Crystal  Case  Method  Remark  Result
amorphous SiO2 with 2.1 OSiMe3 and 2.1 OH per nm²  O atom (in C2HF3O2; bonded to C, and to Si of the surface) of reacted CF3COOH (turned into C3H4F3O2 (with CH3 from the slab, on Si)), coverage 0.69 per nm²  r²SCAN on r²SCAN+rVV10 geometries  one small patch, and a learned potential made the glass; the surface is metastable, as it has a lower form; other products may be lower  Bader charge of O (ground state) -1.39 e; Bader charge of O (with the core hole, counting its charge) -0.79 e; adsorbate's gain of Bader electrons with the core hole (which overstates the charge transfer) 0.32
fluorinated m-HfO2(-111) at a coverage of 18.3 F atoms nm⁻²  O atom (bonded to 2 H, and to Hf of the surface; donating an H bond to F) of intact adsorbed H2O, at a coverage of 0.76/nm²  r²SCAN on r²SCAN+rVV10 geometries  the surface is metastable, as it has a lower form; a bond of the surface opens  Bader charge of O (ground state) -1.37 e; Bader charge of O (with the core hole, counting its charge) -0.96 e; adsorbate's gain of Bader electrons with the core hole (which overstates the charge transfer) 0.18
hydroxylated (0001) surface of hexagonal La2O3 with 10.0 OH groups per nm²  O atom (in C2H3O2; bonded to C, and to 2 La of the surface; accepting an H bond from O) of the adsorbed product of the step OH* + AcOH → OAc* + H2O, at a coverage of 0.83/nm²  r²SCAN on r²SCAN+rVV10 geometries  one of several forms of this termination; the surface is metastable, as it has a lower form; the product may have lower forms  Bader charge of O (ground state) -1.31 e